Formula, Symmetry, Case, Functional, Remark, Result
Ag2In3, C2/m, -, DFT-r2SCAN, -, density of states within about 0.2 eV of the Fermi level 0.344 states/eV per atom
CuNiO2, C2/m, "(100) face, 4.8-Å-thick slab", DFT-PBEsol, -, density of states within about 0.2 eV of the Fermi level 0.544 states/eV per atom; spin polarisation near the Fermi level -21.02 %; largest spin moment on one atom 1.164 μB
PdNi, -, "thin film exposing the (11-20) face, ≈8 Å thick, Pd → Ru substitution at the outermost Pd sites", GAM, -, density of states within about 0.2 eV of the Fermi level 1.492 states/eV per atom; spin polarisation near the Fermi level -65.51 %; largest spin moment on one atom 2.091 μB
MgRuNiGa, F-43m, -, BEEF-vdW, -, density of states within about 0.2 eV of the Fermi level 0.411 states/eV per atom; mean Fermi velocity 5.378 10⁵ m/s
Ca5ZnIn4, P4/mmm, -, BEEF-vdW, -, density of states within about 0.2 eV of the Fermi level 0.492 states/eV per atom
Ti2As, -, "(001) film, about 14 Å thick, with V for the outermost Ti", DFT-PBEsol, -, density of states within about 0.2 eV of the Fermi level 0.825 states/eV per atom
blue gold (AuIn2), -, "(311) face, 11.8-Å-thick slab", DFT (LDA), -, density of states within about 0.2 eV of the Fermi level 0.467 states/eV per atom
NiCuAl2, Fm-3m, "(110) face, 10.3-Å-thick slab", DFT (LDA), -, density of states within about 0.2 eV of the Fermi level 0.359 states/eV per atom
Sr2NiCu, R3m, "(11-20) face, 6.2-Å-thick slab", DFT-r2SCAN, -, density of states within about 0.2 eV of the Fermi level 0.812 states/eV per atom
Mn6Ga5Al, Cmmm, "(010) surface, 11.4 Å film", DFT-PBEsol, -, density of states within about 0.2 eV of the Fermi level 0.657 states/eV per atom; spin polarisation near the Fermi level -2.96 %; largest spin moment on one atom 2.947 μB
CdSb2, P-3m1, "(0001) face, 16.4-Å-thick slab", DFT-r2SCAN, -, density of states within about 0.2 eV of the Fermi level 0.540 states/eV per atom
MoIr3Al2, P4/mmm, "(110) face, 10.2-Å-thick slab", r2SCAN+SOC, -, density of states within about 0.2 eV of the Fermi level 0.567 states/eV per atom
Ni6ZnGa8, R-3, "(10-11) surface, 11.1 Å film", DFT-HSE06, -, density of states within about 0.2 eV of the Fermi level 0.291 states/eV per atom
Hf2ZrVN4, R3m, "(11-20) face, 6.3-Å-thick slab", DFT-r2SCAN, -, density of states within about 0.2 eV of the Fermi level 0.398 states/eV per atom
TiNb3C2P2, P3m1, -, DFT-PBEsol, -, density of states within about 0.2 eV of the Fermi level 0.271 states/eV per atom; shear modulus (Hill average) 153.6 GPa; Young's modulus (Hill average) 377.5 GPa; elastic constant C11 388.0 GPa; elastic constant C12 121.2 GPa; elastic constant C13 167.5 GPa
WMo2Cr, P4/mmm, "(110) face, 8.7-Å-thick slab", DFT-PBEsol, -, density of states within about 0.2 eV of the Fermi level 0.976 states/eV per atom
ScPt2In, -, "thin film exposing the (110) face, ≈9 Å thick, In → Al substitution at the outermost In sites", DFT-r2SCAN, -, density of states within about 0.2 eV of the Fermi level 0.441 states/eV per atom
TlFeBr3, Pnma, "(001) face, 7.5-Å-thick slab", DFT (LDA), -, density of states within about 0.2 eV of the Fermi level 1.353 states/eV per atom; spin polarisation near the Fermi level -100 %; largest spin moment on one atom 3.332 μB
La2PdCuGe2, P-6m2, "(11-20) face, 6.4-Å-thick slab", optB88-vdW, -, density of states within about 0.2 eV of the Fermi level 0.793 states/eV per atom
CoPt5, Cmmm, "(010) surface, 5.8 Å film", r2SCAN+rVV10, -, density of states within about 0.2 eV of the Fermi level 0.836 states/eV per atom; largest spin moment on one atom 2.378 μB
TaNb7, I4/mmm, -, DFT-PBEsol, -, density of states within about 0.2 eV of the Fermi level 1.506 states/eV per atom; shear modulus (Hill average) 37.59 GPa; Young's modulus (Hill average) 105.7 GPa; elastic constant C11 229.8 GPa; elastic constant C12 183.6 GPa; elastic constant C13 144.6 GPa
Ir2Zn2B, P4/mbm, "(100) surface, 11.3 Å film", DFT-r2SCAN, doubtful, density of states within about 0.2 eV of the Fermi level 0.341 states/eV per atom
FeCo5Ga4, P4/mmm, "(110) surface, 8.0 Å film", DFT-PBEsol, -, density of states within about 0.2 eV of the Fermi level 0.718 states/eV per atom; spin polarisation near the Fermi level -14.56 %; largest spin moment on one atom 2.859 μB
BaIn3Bi2, C2/m, "(110) face, 10.6-Å-thick slab", DFT-HSE06, -, density of states within about 0.2 eV of the Fermi level 0.294 states/eV per atom
Hf2GaN, R3m, "(11-20) face, 9.5-Å-thick slab", DFT-HSE06, -, density of states within about 0.2 eV of the Fermi level 0.373 states/eV per atom
IrRhZnSn, -, "thin film exposing the (110) face, ≈9 Å thick, Ir → Ru substitution at the outermost Ir sites", DFT-HSE06, doubtful, density of states within about 0.2 eV of the Fermi level 0.331 states/eV per atom
MnNi4Ge, -, "thin film exposing the (100) face, thickness ≈ 11 Å, indices referred to the ordered cell", DFT-r2SCAN, -, density of states within about 0.2 eV of the Fermi level 0.683 states/eV per atom; spin polarisation near the Fermi level -34.39 %; largest spin moment on one atom 3.558 μB
La2AsSe, P4/mmm, "(110) face, 12.1-Å-thick slab", DFT-PBEsol, doubtful, density of states within about 0.2 eV of the Fermi level 0.329 states/eV per atom
Zr4AlC2Sb, P-6m2, "(11-20) face, 8.3-Å-thick slab", DFT-r2SCAN, -, density of states within about 0.2 eV of the Fermi level 0.461 states/eV per atom
Hf4MoPd, P4/mmm, -, DFT-PBEsol, -, density of states within about 0.2 eV of the Fermi level 1.199 states/eV per atom; shear modulus (Hill average) 40.08 GPa; Young's modulus (Hill average) 110.0 GPa; elastic constant C11 215.8 GPa; elastic constant C12 114.7 GPa; elastic constant C13 111.4 GPa
Mg2LaZn4, I4/mmm, "(100) face, 6.9-Å-thick slab", BEEF-vdW, doubtful, density of states within about 0.2 eV of the Fermi level 0.810 states/eV per atom
Ni6SiS2, I4mm, "(100) face, 5.2-Å-thick slab", DFT-HSE06, -, density of states within about 0.2 eV of the Fermi level 0.370 states/eV per atom